Calculations on the reaction Ir(CH2CHCHCH2)(Cp)* → Ir(CH2CHCHCH2)* + (Cp)* on Ir(111) precovered with 5.6 NH per nm² (1.61 nm² cell) with harmonic transition-state theory on r²SCAN+rVV10//rev-vdW-DF2 (remark: the same calculation in rev-vdW-DF2 missed its lab check on clean surfaces' barriers; the layer rearranges into a lower form than its reference; the layer has a lower arrangement that the search missed; counts from the reactant's rearranged layer; the top may be too high, as its layer is in a higher form than the reactant's; the search may have missed a lower arrangement of the layer; DFT didn't follow the whole path; may be too fast, as any rise to the separated fragments isn't counted) yield a log10 k_fwd (s⁻¹) at 200 °C of -12.4, a log10 k_fwd (s⁻¹) at 300 °C of -8.1 and a log10 k_fwd (s⁻¹) at 400 °C of -5.1.

Calculations on a C atom (in C6H16NSi; bonded to 3 H and C; C-C 1.54 Å; one of 3 alike) of reacted SiH3(NiPr2) (split into C6H16NSi (on Al and N) and H (on Al)) on clean AlN(10-10) slab (θ = 1.08 nm⁻²) with PBEsol ΔSCF on r²SCAN+rVV10 geometries (remark: its lab check passed, but had no case like this; other products may be lower) yield an E_B(C 1s) (adsorbate-free surface E_vac = 0, calibrated to one experimental line) of 290.31 eV.

Calculations on the TS of the ligand exchange TaH(CH3)3Cl(g) + SiH4(g) → TaH2(CH3)3(g) + SiH3Cl(g) (singlet PES) with ωB97X-D3(BJ) yield a magnitude of the imaginary wavenumber of 163 cm⁻¹, a r(Ta–Si) for the extra bond linking the two reactants of 3.20 Å, a MBO(Ta–Si) for the additional bond between reactants 1 and 2 of 0.22 and a Hirshfeld charge of the first reactant fragment of 0.08 e.

Calculations on F on C's site next to Si on C's site in 4H-SiC (space group P63mc) (4H polytype, charge -1, C1 symmetry, atom: the defect's F, with 1 Si as neighbours) with HSE06 at r²SCAN's lattice (remark: the structure may be metastable in r2SCAN) yield an Einstein frequency along the stiffest axis (all other atoms fixed) of 716 cm⁻¹.

Calculations on fcc Cu Σ3(111)[1-10] symmetrical tilt grain boundary with Br solute (solute coverage of one atom per 0.66 nm²) with DFT (r2SCAN) (remark: not checked against measurements) yield a surface segregation energy from a substitutional site in bulk Cu, solute left at its as-cleaved site (negative if bound) of -3.54 eV.

Calculations on a Zn atom (bonded to 4 O; 2.99 Å from the defect) at an O vacancy holding one H (charge +1; as H on metal; the missing O was bonded to 2 In and 1 Ga; nearest metals Ga at 1.9 Å, In at 2.3 Å, In at 2.3 Å, Zn at 3.0 Å and In at 3.7 Å) in amorphous In-Ga-Zn oxide (In:Ga:Zn = 1:2:1) with DFT (r2SCAN) (remark: such values missed their lab check; a learned potential made the glass) yield a ⁶⁷Zn quadrupolar coupling constant C_Q of -23.1 MHz and a η_Q of 0.43.

Calculations on the complex formed by In-site Mo and the In vacancy in bixbyite In2O3 (space group Ia-3) (charge +1, spin 1/2, on the In site with 6 O at a mean 2.18 Å and the In site with 6 O at a mean 2.19 Å, about C1 symmetry, nucleus: In with 6 O at 2.11 to 2.22 Å, 2.16 Å from the atom with the most spin) with r²SCAN on HSE06 geometries (remark: this charge is never the stable one) yield an e²Qq/h of ¹¹⁵In of -100 MHz and an integrated spin magnetization in the atom's Voronoi volume of -0.006 electrons.

With HSE06 on r²SCAN geometries, we obtain for an In atom (bonded to 5 O; to 6 O without the defect; 2.41 Å from the defect) at an O vacancy (charge +2; the missing O was bonded to 4 In; nearest metals In at 2.3 Å, In at 2.4 Å, In at 2.5 Å, In at 2.8 Å and Zn at 3.4 Å) in amorphous indium zinc oxide with an atomic In:Zn ratio of 2:1 (remark: such values missed their lab check, which had only other elements; a learned potential made the glass; the sign means little, as η is near 1) a nuclear quadrupole interaction constant C_Q(¹¹⁵In) of 192 MHz.

With harmonic transition-state theory on optB88-vdW//rev-vdW-DF2, we obtain for the dissociation of adsorbed Si2H6 into 2 adsorbed SiH3 on Ru(0001) at an acac precoverage of 2.5 nm⁻² (1.59 nm² cell, acac: acetylacetonate) (remark: the same calculation in rev-vdW-DF2 missed its lab check on clean surfaces' barriers; any barrier to entering the layer is left out) a log₁₀ of the reaction probability per gas-surface collision at 300 °C, without blocking by the layer of 0.0.

Calculations on a Mo atom (in MoO2; bonded to 2 O, and to 3 O of the surface) of the adsorbed product of the step O-H* + O-MoO2Cl* → (O)2MoO2* + HCl (earlier: MoO2Cl2 binds at O-H and loses Cl as HCl) on hydroxylated monoclinic HfO2(-111), with 2.3 terminal OH and 2.3 bridging OH per nm² (coverage 0.76 per nm²) with HSE06 ΔSCF on r²SCAN+rVV10 geometries (remark: its lab check passed, but had no case like this; its calibration, in a metal, may not carry over; the product may have lower forms; functionals disagree widely; less sure for a transition metal in a compound) yield an E_B(Mo 3d5/2) (adsorbate-free surface E_vac = 0, calibrated to one experimental line) of 237.77 eV.

Calculations on one impact of a neutral 35 eV Ar atom on a-SiO2 (free OH areal density 1.4 nm⁻²) (at normal incidence, lateral offsets 0.34 Å from O (0.6 Å down from the top) and 1.46 Å from Si (1.2 Å down from the top), surface at 0 K) with PBEsol on r²SCAN geometries (remark: not checked against measurements; one trajectory, not a mean; a learned potential made the glass) yield a lasting ΔE: relaxed slab with Ar and whatever it lost, at rest, minus pristine slab and free Ar of 2.40 eV.

Calculations on Pca2₁ ZrO2 with 6.25% Sn on the cation sites (lattice-matched to the polar phase's (111) plane under -2% biaxial strain, own minimum-energy orientation, cation disorder from a single Zr30Sn2O64 SQS) with DFT (PBEsol) (remark: not checked against measurements) yield a shortest lattice parameter of the pseudocubic cell of 5.018 Å, an intermediate pseudocubic lattice constant of 5.032 Å and a longest pseudocubic lattice parameter of 5.216 Å.

With r²SCAN+rVV10 on rescaled r²SCAN geometries, we obtain for the V_Al–B complex in PtAl2 (space group Fm-3m) (B adjacent to 3 Pt and 3 Al) (remark: not checked against measurements; the lowest interstitial has a host atom off its site, which may take a high barrier to reach; in the undisturbed crystal it would dissolve less, bind to vacancies much more strongly and perhaps move faster) a ZPE-uncorrected E_bind(B_i–vacancy) with attraction taken as positive of 1.04 eV and a B–vacancy binding energy (relative to interstitial B, positive for attraction, with r2SCAN ZPE correction) of 1.04 eV.

Calculations on Pca2₁ ZrO2 with an uncompensated oxygen-vacancy concentration of 1.56% of the O sublattice ((001) film, -2% biaxial, Zr32O63 cell, coherent reversal (tetragonal pathway)) with r²SCAN+rVV10 yield a transition-state volume per cation of 33.03 Å^3 and a calculated energy gap (at the transition state) of 1.61 eV.

Calculations on the reaction of adsorbed cyclo[C(CHO)CHCHCHCH] with adsorbed O to adsorbed cyclo[C(CO)CHCHCHCH] and OH on Pt(111) with optB88-vdW//rev-vdW-DF2 (remark: not checked against measurements) yield a ΔE_rxn (species adsorbed separately) of -0.45 eV.

Calculations on cyclo[CH(SiI3)CHCHCHCH]* on Si/Ti-terminated Ti5Si3(0001) with optB88-vdW//rev-vdW-DF2 (remark: the same calculation in rev-vdW-DF2 missed its lab check on binding energies; the program warned about an electronic state; some starts fell apart, so it may be short-lived) yield a harmonic-oscillator adsorption free energy at 10 Pa, 200 °C of -0.90 eV, a harmonic-oscillator adsorption free energy at 10 Pa, 300 °C of -0.58 eV and a harmonic-oscillator adsorption free energy at 10 Pa, 400 °C of -0.26 eV.

Calculations on a shorted ZrO2 FeCAP (Pca21 phase, (001) orientation) with IrAl(110) on both sides (8 cation planes thick, CsCl-type IrAl strained to fit the film, abrupt single-domain model, polarization counted from cubic fluorite, polarized from bottom to top, with one O moved from the film's outermost layer into the electrode at the top interface, one per 80 Å², neutral cell) with r²SCAN+rVV10 (remark: not checked against measurements) yield an excess Bader electron count due to the defect, summed over the bottom electrode's own atoms of 0.08, a Bader electron transfer from the defect to the top electrode atoms of -0.65, a Bader charge, displaced O atom of -1.39 e and a depth of the relocated O measured from the electrode's first metal plane into the electrode of 1.49 Å.

Calculations on O_i defect in amorphous Ga-Zn oxide, cation ratio Ga:Zn = 1:2 (site that relaxes to a peroxide ion in charge state 0, with one O bonded to two Ga at 1.94 and 1.94 Å and the second O to two Zn at 2.05 and 2.06 Å) with DFT (r2SCAN) (remark: a learned potential made the glass; not checked against measurements, and a related check on crystals missed; the RPA puts such levels lower in energy; one site in one model; a lower form exists; includes a lasting rearrangement of the glass) yield a trap depth E_c − E_t (0/−2) of 1.33 eV.

Calculations on zinc blende GaN with Be on 8.33% of the cation sites and Ti on 8.33% of the cation sites (stress-free, one quasi-random Ga40Be4Ti4N48 cell) with r²SCAN+rVV10 yield a mean atomic charge of Ga from Bader analysis of 1.65 e, a mean atomic charge of Ti from Bader analysis of 2.03 e, a mean atomic charge of Be from Bader analysis of 1.73 e and a mean atomic charge of N from Bader analysis of -1.69 e.

With rev-vdW-DF2, we obtain for an ordered monolayer of the carboxylic acid C3H6O2 (R-COOH → RCOO* + H*, R = ethyl, H* on a surface anion) on clean rutile SnO2 (110) surface (packing density 3.11 molecules/nm², 2 per supercell) (remark: sensitive to the slab's thickness) an avg. no. of bonds to substrate of 1.5 per molecule and a mean molecule–substrate oxygen–tin bond distance of 2.16 Å.

With DFT (r2SCAN), we obtain for cubic SrTiO3 (Pm-3m) with Ta on 3.7% of the Ti sites (6.2×10²⁰ cm⁻³) (periodic array of neutral dopants, at the undoped r2SCAN lattice, no spin-orbit coupling) (remark: the same calculation in HSE06 missed its lab check; forms that distort the whole host were lower) a calculated shift in bandgap energy from the undoped to the doped crystal (host-like band edges) of 0.074 eV.

Calculations on Sb-site Ca in BiSbTe3 (space group P2/m) (alloy with ordered site occupancies) with hybrid DFT (HSE06) yield a minimum Ca–Te interatomic distance in charge state -1 of 3.16 Å and a magnitude of the Ca displacement from its lattice site for defect charge -1 of 0.06 Å.

With HSE06 on r²SCAN geometries, we obtain for an O atom (bonded to 1 In and 2 Ga; 3.44 Å from the defect) at interstitial H (charge +1; as a hydroxyl; nearest metals In at 2.5 Å, Zn at 2.5 Å, Zn at 2.8 Å, In at 2.9 Å and In at 3.0 Å) in non-crystalline In–Ga–Zn oxide with [In]:[Ga]:[Zn] = 3:2:1 (remark: such values missed their lab check; a learned potential made the glass) a C_Q(¹⁷O) of 5.70 MHz.

Calculations on polar orthorhombic (Pca21) HfO2 with Al on 6.25% of the cation sites and W on 3.12% of the cation sites (0 GPa, Hf29Al2WO64 quasirandom supercell, single configuration, single domain, 1-axis on the long axis, 3-axis on the polarization vector as defined from cubic fluorite) with DFT (PBEsol) (remark: not checked against measurements; uncertain, as one strain is very soft) yield a piezoelectric charge constant d33 of -2.2 pm/V, a piezoelectric charge constant d31 of -6.1 pm/V, a piezoelectric charge constant d32 of -1.7 pm/V, a piezoelectric charge constant d15 of -5.5 pm/V and a piezoelectric charge constant d24 of 8.5 pm/V.